Calculated properties

cubic carbon (Fd3̄m, no. 227), Ag hopping between interstitial positions, diamond-cubic, charge state +1; r2SCAN; migration barrier for 3D diffusion 4.23 eV
SrCuScSe2S (Cmcm), Se vacancy, in the growth that favours it most; r2SCAN with HSE06 band edges (remark: further charges may be stable); defect formation energy at mid-gap 2.42 eV
monoclinic BaGeS₃ (P2₁/c, no. 14), (101̄) facet, top layer BaS, then S, from the bulk band edges; HSE06; CBM depth below vacuum 2.12 eV
trigonal BaZn₃(BO₃)₂F₂ (P3̄, no. 147), (101̄0) facet, top layer a half-occupied layer of BaZn, then O; r2SCAN; outward displacement of the outermost Ba atoms relative to the slab centre -0.26 Å; outward displacement of the outermost Zn atoms relative to the slab centre -0.54 Å
tetragonal Li₂SrGeS₄ (I4̄2m, no. 121), Na replacing Sr; r2SCAN with HSE06 band edges; number of singly occupied orbitals in the +1 charge state 0.00; number of singly occupied orbitals in the 0 charge state 1; number of singly occupied orbitals in the -1 charge state 0.00
orthorhombic Sr₃In₂P₄ (Pnnm, no. 58), Li replacing Sr, at (0.29, 0.2, 0), Wyckoff 4g, synthesis conditions most conducive to this defect; r2SCAN+rVV10 with HSE06 band edges; defect formation energy at mid-gap 1.09 eV
monoclinic zirconium oxide, B replacing Zr, in the growth regime where the defect forms most readily; r2SCAN with HSE06 band edges; defect formation energy at mid-gap 1.48 eV
zirconium(IV) silicate, C hopping between interstitial positions, zircon-type, charge state +4; HSE06 (remark: this method missed its lab check); migration energy along the [0 0 1] direction 2.08 eV
AgAlTe2 (I-42d); r2SCAN+rVV10; distance to the convex hull 0.0 meV atom⁻¹; cohesive energy per atom 3.38 eV atom⁻¹; calculated density 5.36 g cm⁻³; ΔH_f (incl. SOC) -0.388 eV atom⁻¹
xenotime YPO4 (I41/amd), (100) surface, ending in O over YPO2, from the bulk band edges; r2SCAN; ionization potential (IP) 7.94 eV
W7MoSe16 (P-6m2), Se on W's site, site 3k at 0.83 0.17 0.5; r2SCAN+rVV10 with HSE06 band edges; number of singly occupied orbitals in the +1 charge state 1; number of singly occupied orbitals in the 0 charge state 0.00; number of singly occupied orbitals in the -1 charge state 1; number of singly occupied orbitals in the -2 charge state 0.00
SrHfO3 (Pnma), O vacancy, site 4c at 0.48 0.25 0.57; r2SCAN with HSE06 band edges (remark: further charges may be stable); number of singly occupied orbitals in the +2 charge state 0.00; number of singly occupied orbitals in the +1 charge state 1; number of singly occupied orbitals in the 0 charge state 0.00
rhombohedral Mg₂FeNbO₆ (R3, no. 146), (112̄0) facet, top layer O, then O, O and Mg₂FeNb, from the bulk band edges; r2SCAN+U; ionization potential (IP) 7.18 eV
triclinic Cu₂Mg(PO₄)₂ (P1, no. 1), (100) facet, top layer a half-occupied layer of Cu, then O, O and Mg and, on the other side, top layer a half-occupied layer of Cu, then O, O and Cu; r2SCAN; averaged surface energy E_surf 0.72 J/m2; depth of empty surface states below the conduction band minimum 0.67 eV; half the trace of the mean surface stress tensor (tensile positive) -0.3 N/m
orthorhombic cesium tetrafluoroantimonate (Pbam, no. 55), Te replacing Sb, at (0.03, 0.37, 0), Wyckoff 4g, synthesis conditions most conducive to this defect; r2SCAN with HSE06 band edges (remark: further charges may be stable); formation energy (charge +1, Fermi level at VBM) -1.89 eV; formation energy (charge 0, Fermi level at VBM) 1.90 eV; formation energy (charge -1, Fermi level at VBM) 4.46 eV
orthorhombic SrCuScS₃ (Cmcm, no. 63), Sr-on-Cu antisite defect, in the growth regime where the defect forms most readily; r2SCAN with HSE06 band edges; defect formation energy at mid-gap 4.30 eV